DFT results

trigonal GeSeSn₂Te₂ (P3m1) | DFT (PBEsol) | calculated largest energy gap near the Fermi level 0.375 eV | calculated electronic gap between occupied and empty levels 0.375 eV
Cr3CoS4Br4, sheet | DFT (PBEsol) | electron affinity χ 5.73 eV
orthorhombic ordered Hf₀.₂₅Ti₀.₇₅O₂ (Cmmm), neutral O vacancy (V_{O}) (site 1 of 3), 24-atom cell, μi = μi(pure element) | DFT (PBEsol) | formation energy 4.81 eV
hexagonal ordered GaSe₀.₅S₀.₅ (P6̄m2), Cd on the Ga site (Cd_{Ga}) (next to 1 Ga and 3 Se), 1 out of 16 | BLYP+D3 (remark: doubtful: the moment doesn't fit the electron count, so bands are partly filled on this k-mesh) | total spin moment per cell 0.521 μ_B | highest spin moment of any atom 0.044 μ_B
tetragonal GeHfZn₂ (P4/mmm), neutral C interstitial defect (Cᵢ), 32 atoms per supercell | DFT (PBE) | density of states within about 0.4 eV of the Fermi energy 0.319 states/eV per atom
AlPd, film with its surfaces parallel to the (110) planes, thickness ≈ 9 Å, Ca substituted for the outermost Al | DFT (PBEsol) | WF 2.80 eV
rhombohedral Cl₆Li₂Re (R3̄), 2D sheet, 1L nanosheet | MACE-MPA-0+D3(BJ) (machine-learned potential) | cleaving energy 0.20 J m⁻²
orthorhombic C₃Hf₂Zr (Immm), (001) surface, t_film = 4.9 Å | MACE-MPA-0 (machine-learned potential) | surface formation energy 3.42 J m⁻²
tetragonal GeHf₂O₈Si (I4̄), Ta on the Hf site (Ta_{Hf}) (site 1 of 2), 1 out of 4 | PBE0 | calculated largest energy gap near the Fermi level 3.648 eV | calculated electronic gap between occupied and empty levels 2.882 eV | total spin moment per cell 1 μ_B | highest spin moment of any atom 0.770 μ_B
tetragonal ordered Si₀.₅Ge₀.₅ (I4̄m2) | PBE0@PBE | calculated Eg^dir 1.694 eV
InSc2N3 (Immm), (001) surface, 9.6 Å film | DFT (PBEsol) | calculated band gap 0.71 eV
1T-PtSe2 (P-3m1) | PBE+D3(BJ) | density of states within about 0.2 eV of the Fermi energy 0.237 states/eV per atom
orthorhombic NbSi₄Ti (Pmma), (100) surface, t_film = 3.6 Å | r2SCAN meta-GGA | density of states within about 0.2 eV of the Fermi energy 0.633 states/eV per atom
α-cristobalite SiO2 (P41212), (001) surface, 7.1 Å film | PBE0@PBE | calculated band gap 6.22 eV; vs observed: bulk SiO2 (amorphous, fused silica): band gap = 9.0 eV (298 K)
orthorhombic dimolybdenum carbide, (010) surface, t_film = 9.0 Å | MACE-MPA-0 (machine-learned potential) | surface formation energy 2.95 J m⁻²
2H-SSeW | PBE+D3(BJ) | me* 0.47 m_0